formula & symmetry & system & theory & remark & result \\
\hline
FeNi$_{4}$Zn$_{3}$ & P4/mmm, tetragonal & +2% biaxial strain in the (001) plane, other dimensions held & DFT-r2SCAN & - & net magnetic moment 0.49 μB/atom \\
Fe$_{11}$Si & Cmmm, orthorhombic & spins ferromagnetic & OFR2 & - & density of states within about 0.4 eV of the Fermi level 0.811 states/eV per atom; spin polarisation near the Fermi level 11.05 %; largest spin moment on one atom 2.377 μB \\
Mg$_{2}$PbCl$_{6}$ & P$\bar{3}$1m, trigonal & -1.5% biaxial strain in the (0001) plane & DFT-HSE06 & doubtful & hole mass (harmonic mean over directions) 0.828 m_e \\
Co$_{3}$GaAl$_{2}$ & I4/mmm, tetragonal & I4/mmm order with 67% unlike pairs & SevenNet-0 (machine-learned potential) & - & formation energy -0.53 eV/atom \\
thortveitite-type Mg$_{2}$As$_{2}$O$_{7}$ & - & +2% uniaxial strain along [010] & DFT (LDA) & - & hole mass (harmonic mean over directions) 1.364 m_e \\
Ag$_{2}$AlBO$_{4}$ & I$\bar{4}$, tetragonal & - & AK13 & - & calculated smallest direct gap 2.188 eV \\
ZrFe6Ge4Si2 & P6/mmm & - & HSE12s & - & calculated band gap 0.00 eV \\
KLiMnO2 & C2/m & no spin & DFT-PBEsol & - & lattice constant a 10.85 Å; lattice constant b 3.299 Å; lattice constant c 7.939 Å; density 3.510 g/cm³; mean distance to the nearest neighbour 2.014 Å \\